{"formula": "Sc2Ir3In2", "sg": "#8", "xc": "r2SCAN meta-GGA", "electronic density of states near the Fermi level (within about 0.4 eV) [states/eV per atom]": 0.546}
{"formula": "V4NiGa", "sg": "Cmmm", "case": "(010) surface, 12.4 Å film", "xc": "HSE12", "remark": "doubtful: it includes the strain energy of another functional's geometry", "γ_surf [J/m^2]": 3.85}
{"formula": "BaNi4O8", "sg": "#166", "case": "Sn_{Ni} center (site 1 of 2), 1 out of 8", "xc": "DFT-LDA", "remark": "doubtful: the cells may differ in a second way, such as a distortion that only some of them made, so their differences needn't come from the stated change", "electronic density of states near the Fermi level (within about 0.4 eV) [states/eV per atom]": 0.537, "spin polarisation of the electronic states near the Fermi level [%]": 45.18}
{"formula": "FePt4 (10-11) surface", "sg": "#166", "case": "9.4 Å slab", "xc": "r2SCAN meta-GGA", "electronic density of states near the Fermi level (within about 0.2 eV) [states/eV per atom]": 1.035, "spin polarisation of the electronic states near the Fermi level [%]": -13.66, "highest spin magnetic moment among all atomic sites [μ_B]": 3.448}
{"formula": "U2PN2 (10-11) surface", "sg": "#164", "case": "5.8 Å slab", "xc": "optPBE-vdW", "magnetic moment [μB/atom]": 0.55}
{"formula": "Cs2TeCl4I2 (1 0 1) surface", "sg": "#139", "case": "12.5 Å slab", "xc": "optPBE-vdW", "electron affinity (EA) [eV]": 3.81}
{"formula": "SnSiGe2", "sg": "R3m", "case": "Bi substituting for Sn (site 2 of 2), 1 in 8", "xc": "DFT (PBEsol)", "a-axis lattice constant [angstrom]": 4.137, "c lattice constant [angstrom]": 40.65, "average distance from the dopant site to its 4 nearest neighbors [angstrom]": 2.759, "relative change in mean atomic volume [%]": 1.038}
{"formula": "MoPt3", "sg": "#139", "case": "Vac_{Pt}^0 center (site 1 of 2), Pt-rich case, periodic cell with 36 atoms", "xc": "r2SCAN meta-GGA", "defect formation energy [eV]": 1.37}
{"formula": "Hf5Te4", "sg": "#87", "case": "Mn_{Hf} center (13-fold site), 1 out of 15", "xc": "r2SCAN+rVV10", "remark": "doubtful: it includes the strain energy of another functional's geometry", "substitution energy [eV]": 1.06}
{"formula": "L12 CrPt3", "sg": "#221", "case": "Zn_{Cr} center, 1 out of 8", "xc": "r2SCAN meta-GGA", "electronic density of states near the Fermi level (within about 0.4 eV) [states/eV per atom]": 1.069, "spin polarisation of the electronic states near the Fermi level [%]": 45.94, "net magnetic moment of the simulation cell (spin only) [μ_B]": 20.8, "highest spin magnetic moment among all atomic sites [μ_B]": 3.165}
{"formula": "LiCaAs (0 0 1) surface", "sg": "#129", "case": "13.7 Å slab", "xc": "DFT (PBEsol)", "electron affinity (EA) [eV]": 1.74}
{"formula": "InAu2Sb", "sg": "#166", "xc": "optB88-vdW", "electronic density of states near the Fermi level (within about 0.2 eV) [states/eV per atom]": 0.452, "average v_F [10⁵ m/s]": 10.73}
{"formula": "HNiOCl (0 1 0) surface", "sg": "#160", "case": "6.5 Å slab", "xc": "HSE06 hybrid DFT", "magnetic moment [μB/atom]": 0.50}
{"formula": "cubic spinel CdIn2O4", "case": "Ti_{i}^0 center, 28-atom host supercell, chemical potentials taken from the elemental phases", "xc": "r2SCAN meta-GGA", "remark": "doubtful: it includes the strain energy of another functional's geometry", "defect formation energy [eV]": 1.20}
{"formula": "In2B2As3Sb", "sg": "#8", "xc": "r2SCAN meta-GGA", "theoretical band gap E_g [eV]": 0.00}
{"formula": "NiAlGe", "sg": "#216", "case": "Zn_{Ni} center, 1 out of 8", "xc": "vdW-DF-cx", "remark": "doubtful: it includes the strain energy of another functional's geometry", "substitution energy [eV]": 1.47}
{"formula": "Ni2SiO4", "sg": "Fd-3m", "case": "Mn substituting for Ni, 1 in 8", "xc": "HSE06 hybrid DFT", "substitution energy [eV]": -0.64}
{"formula": "RbLiSnCl6 (11-20) surface", "sg": "#149", "case": "6.5 Å slab", "xc": "r2SCAN meta-GGA", "electron affinity (EA) [eV]": 4.30}
{"formula": "V4C3Si", "sg": "#194", "case": "Ta_{V} center (6-fold site), dopant: Ta, 4.17%", "xc": "optB88-vdW", "electronic density of states near the Fermi level (within about 0.4 eV) [states/eV per atom]": 0.630}
{"formula": "Fe2NiTe2", "case": "Co_{Fe} center in a sheet, 1 out of 8", "xc": "MACE-MPA-0 (machine-learned potential)", "substitution energy [eV]": 0.01}
{"formula": "Ta3NbW2C3", "sg": "#156", "case": "Ta_{i}^0 center, 36-atom host supercell, chemical potentials taken from the elemental phases", "xc": "DFT (PBEsol)", "defect formation energy [eV]": 8.78}
{"formula": "LiVF4", "sg": "Cmmm", "case": "(100) surface, 9.6 Å film", "xc": "PBEsol+SOC", "γ_surf [J/m^2]": 1.71}
{"formula": "Pt", "sg": "#225", "case": "Sn_{Pt} center, 1 out of 27", "xc": "HISS", "electronic density of states near the Fermi level (within about 0.4 eV) [states/eV per atom]": 1.029}
{"formula": "Mn2Ga5 (1 0 0) surface", "sg": "#127", "case": "4.3 Å slab", "xc": "r2SCAN+rVV10", "theoretical band gap E_g [eV]": 0.00}
{"formula": "La2NiS (0 0 1) surface", "sg": "#63", "case": "4.1 Å slab", "xc": "SevenNet-0 (machine-learned potential)", "γ_surf [J/m^2]": 0.77}
{"formula": "Ba3Al2Bi4", "sg": "#12", "xc": "SevenNet-l3i5 (machine-learned potential)", "Debye temperature Θ_D from the average sound velocity [K]": 108.0}
{"formula": "SrGd2O4", "sg": "#227", "case": "Vac_{Gd}^0 center, 28-atom supercell", "xc": "DFT (PBEsol)", "mean outward NN displacement Δr around the defect [angstrom]": 0.379, "max. displacement of host atoms [angstrom]": 0.525}
{"formula": "Ba2SrZn", "sg": "#123", "case": "Sr_{Ba}^0 center, 32-atom supercell", "xc": "HSE06 hybrid DFT", "electronic density of states near the Fermi level (within about 0.4 eV) [states/eV per atom]": 0.911}
{"formula": "TbAgTe2", "sg": "#113", "xc": "r2SCAN meta-GGA", "remark": "not the ground state", "volume [Å3/atom]": 30.2}
{"formula": "TlHfS2F (1 0 0) surface", "sg": "#11", "case": "15.0 Å slab", "xc": "HSE06 hybrid DFT", "theoretical lowest direct bandgap [eV]": 2.325}
{"formula": "W4B3", "sg": "C2/m", "case": "(110) surface, 11.8 Å film", "xc": "HSE06 hybrid DFT", "vacuum work function [eV]": 3.94}
{"formula": "W2N3", "sg": "P63/mmc", "case": "F substituting for N (3-fold site), 1 in 24", "xc": "rVV10", "electronic density of states near the Fermi level (within about 0.4 eV) [states/eV per atom]": 0.353}